First-principles data

1. ZrW6B7 (C2/c), far pair: HSE06 (remark: doubtful: it includes the strain energy of another functional's geometry) pair binding energy (negative = bound) 0.013 eV
2. HfZrTiS6, 2D slab: HSE06 electron affinity (EA) 5.29 eV